Calculations on tetragonal CdSnAs$_{2}$ (110) on top of chalcopyrite AgGaTe$_{2}$ (110) with HSE06 (remark: not checked against measurements) yield a VBO (film − the substrate) of -0.02 eV and a CBO (film − the substrate) of -0.90 eV.